PBEsol gives Sc4YN5 [Immm] a compression modulus of 201 GPa.

rSCAN predicts that Li2TeF6 [P-31m] (remark: doubtful: it includes the strain energy of another functional's geometry) has a ΔEf of -2.63 eV per atom.

r2SCAN gives Rb2TeBrCl5 [Cm] a directionally averaged hole effective mass (harmonic mean) of 1.803 m0, a frequency of the highest optical mode at Γ in the computed cell of 276.6 1/cm and a formation energy referenced to the I4/m phases of Rb2TeBr6 and Rb2TeCl6 of 3.108 meV per atom.

PBEsol predicts that SrZrO3 [Pnma] has an orientationally averaged electronic relative permittivity εr,∞ of 4.667 and a zero-frequency electronic refractive index (directional average) of 2.160.

MACE-MPA-0 (machine-learned potential) predicts that WNi4Cu [F-43m] (remark: without LO-TO splitting) has an ω_max(Γ) of 428 1/cm.

HSE06 gives Na2WO2F4 [C2/m] (remark: doubtful) a CBM effective mass of 7.15 m0.

BEEF-vdW predicts that RuRh3 [Cmmm] has a volume per atom of 14.2 Å3/atom.

PBE0-1/3 predicts that CdMgZnSSe2 [Cc] has a volume per atom of 24.7 Å3/atom.

PBEsol predicts that Cs2CdGeS4 [I-4] has a ΘD (elastic) of 172.2 K.

PBEsol predicts that Sc3NiCu2 [Cmmm] (at 4 GPa) has a lowest q = 0 optical phonon frequency ν_opt (minus sign if imaginary) of 46.98 1/cm.

PBEsol gives ScZrIn [I4mm] a density of states N(E) averaged over approximately EF ± 0.2 eV of 0.684 states/eV per atom, an average electron speed at the Fermi level of 3.775 10⁵ m/s, a polycrystalline shear modulus in the Voigt-Reuss-Hill approximation of 40.31 GPa, a Young's modulus E in the Hill approximation of 104.5 GPa, an elastic modulus C11 of 134.2 GPa and an elastic modulus C12 of 44.42 GPa.

PBEsol gives MoCuAl [I4mm] a theoretical bandgap of 0.00 eV.